* the aqueous equilibrium [Bi(NH3)3(H2O)5]³⁺ + NH3 ⇌ [Bi(NH3)4(H2O)4]³⁺ + H2O: ωB97M-V/SMD//B3LYP-D4 with 12 explicit outer waters (remark: this method missed its lab check; the method's mean absolute error on like measurements is 2.5 log units) log10 of the association constant at 25 °C 4.7, standard Gibbs free energy of reaction at 25 °C -26.9 kJ/mol
* binding of C6H6NO6³⁻ to [Co(H2O)6]²⁺ in water to give [Co(C6H6NO6)(H2O)2]⁻ and 4 H2O, ligand, in any protonation state: nitrilotriacetate: ωB97M-V/SMD//B3LYP-D4 with no outer waters (remark: this method missed its lab check; the method's mean absolute error on like measurements is 9.3 log units) log10 of the association constant at 25 °C 30.9, standard Gibbs free energy of reaction at 25 °C -176.6 kJ/mol
* aqueous complexation reaction [Ce(H2O)8]³⁺ + CO3²⁻ = [Ce(CO3)(H2O)7]⁺ + H2O, ligand, in any protonation state: carbonate: ωB97M-V/SMD//B3LYP-D4 with no outer waters (remark: this method missed its lab check; the method's mean absolute error on like measurements is 9.3 log units) log10 of the association constant at 25 °C 18.4, standard Gibbs free energy of reaction at 25 °C -104.8 kJ/mol
* aqueous equilibrium [Zn(H2PO4)2(H2O)3] + H2PO4⁻ ⇌ [Zn(H2PO4)3(H2O)3]⁻, ligand, in any protonation state: phosphate: ωB97M-V/SMD//B3LYP-D4 with no outer waters (remark: this method missed its lab check; the method's mean absolute error on like measurements is 9.3 log units) log10 of the association constant at 25 °C 3.6, standard Gibbs free energy of reaction at 25 °C -20.3 kJ/mol
* formation of [Cu(C5H7O2)2]⁻ from [Cu(C5H7O2)(H2O)] and C5H7O2⁻ in aqueous solution with release of H2O, ligand, in any protonation state: acetylacetonate: ωB97M-V/C-PCM//B3LYP-D4 with no outer waters (remark: the same calculation in ωB97M-V/SMD missed its lab check) log10 of the association constant at 25 °C 5.3
* stepwise complex formation reaction [Ru(H2O)6]²⁺ + Br⁻ ⇌ [RuBr(H2O)5]⁺ + H2O in aqueous medium: PBE0-D3(BJ)/SMD//B3LYP-D4 with 12 explicit outer waters (remark: the same calculation in ωB97M-V/SMD missed its lab check; the method's mean absolute error on like measurements is 3.3 log units; a structure keeps a stray imaginary mode) log10 of the association constant at 25 °C 1.9
* reaction [Pt(C2H3N3)(H2O)3]²⁺ + C2H3N3 ⇌ [Pt(C2H3N3)2(H2O)2]²⁺ + H2O in aqueous solution, ligand, in any protonation state: 1,2,4-triazole: PBE0-D3(BJ)/SMD//B3LYP-D4 with no outer waters (remark: the same calculation in ωB97M-V/SMD missed its lab check; the method's mean absolute error on like measurements is 10.0 log units) log10 of the association constant at 25 °C 12.8
* NH3 binding to [Rh(NH3)5(H2O)]³⁺ in water (giving [Rh(NH3)6]³⁺ + H2O): ωB97M-V/SMD//B3LYP-D4 with 12 explicit outer waters (remark: this method missed its lab check; the method's mean absolute error on like measurements is 2.5 log units) log10 of the association constant at 25 °C 6.6, standard Gibbs free energy of reaction at 25 °C -37.4 kJ/mol
* reaction [Pt(NH2OH)(H2O)3]²⁺ + NH2OH ⇌ [Pt(NH2OH)2(H2O)2]²⁺ + H2O in aqueous solution, ligand, in any protonation state: hydroxylamine: ωB97M-V/SMD//B3LYP-D4 with no outer waters (remark: this method missed its lab check; the method's mean absolute error on like measurements is 9.3 log units) log10 of the association constant at 25 °C 12.0, standard Gibbs free energy of reaction at 25 °C -68.6 kJ/mol
* C6H4O2²⁻ coordination to aqueous [La(C6H4O2)(H2O)7]⁺ forming [La(C6H4O2)2(H2O)5]⁻ with loss of 2 H2O, ligand, in any protonation state: catecholate: LC-ωPBE-D3(BJ)/SMD//B3LYP-D4 with no outer waters (remark: the same calculation in ωB97M-V/SMD missed its lab check; the method's mean absolute error on like measurements is 10.4 log units) log10 of the association constant at 25 °C 15.5
* the aqueous equilibrium [Cu(CN)2(H2O)]⁻ + CN⁻ ⇌ [Cu(CN)3]²⁻ + H2O, ligand, in any protonation state: cyanide: ωB97M-V/SMD//B3LYP-D4 with no outer waters (remark: this method missed its lab check; the method's mean absolute error on like measurements is 9.3 log units) log10 of the association constant at 25 °C 6.6, standard Gibbs free energy of reaction at 25 °C -37.4 kJ/mol
* the aqueous equilibrium [Y(H3SiO4)(H2O)7]²⁺ + H3SiO4⁻ ⇌ [Y(H3SiO4)2(H2O)6]⁺ + H2O, ligand, in any protonation state: silicate: ωB97M-V/SMD//B3LYP-D4 with 12 explicit outer waters (remark: this method missed its lab check; the method's mean absolute error on like measurements is 2.5 log units) log10 of the association constant at 25 °C 6.6, standard Gibbs free energy of reaction at 25 °C -37.9 kJ/mol